DFT results

Task: estimate the DFT (PBEsol) result for Al₄PtGe (space group P4/mmm).
Answer: computed band gap 0.00 eV

Q: What does HSE06 hybrid DFT give for ZnFeLa₂O₆ (space group R3̄) (external pressure of 20 GPa) (remark: doubtful)?
A: The computed band gap is 3.04 eV.

Q: What does HSE06 hybrid DFT give for Cu3Au-type Ni₃Mn (-1% uniaxial deformation along [001])?
A: The computed band gap is 0.00 eV.
When unstrained Ni3Mn (ordered fcc, Pm-3m) is measured, the band gap is 0 eV (metallic, no gap).

Task: estimate the rVV10 result for LuClI₂ (space group P2₁/m).
Answer: computed band gap 2.42 eV

Task: estimate the HSE06 hybrid DFT result for Sn₂BaTl₂Te₄ (space group C2/m) (-1.5% uniaxial deformation along [010]).
Answer: computed band gap 0.65 eV

Task: estimate the AM05 result for InCuCoTi (space group F4̄3m).
Answer: computed band gap 0.00 eV

Q: What does HSE06 hybrid DFT give for SnZnSc (space group Cmcm)?
A: The computed band gap is 0.00 eV.

Q: What does HSE06 hybrid DFT give for silicon carbide (SiC) (space group Imm2) (under biaxial strain of +0.8% in the (100) plane)?
A: The computed band gap is 1.37 eV.
Measurements on unstrained SiC (4H, P63mc) find a band gap of 3.2 eV (298 K).

Task: estimate the HSEsol result for B₂NP (space group P3m1) (under biaxial strain of +3% in the (101̄0) plane).
Answer: computed band gap 0.79 eV

Q: What does DFT (PBEsol) give for AgMgBr₃ (space group R3̄)?
A: The computed band gap is 2.70 eV.

Q: What does HSE06 hybrid DFT give for AuRb₂Cl (space group Cmcm) (+2.4% uniaxial deformation along [010])?
A: The computed band gap is 0.71 eV.

Q: What does HSE06 hybrid DFT give for W₂ZrSSe₅ (space group P3m1)?
A: The computed band gap is 0.00 eV.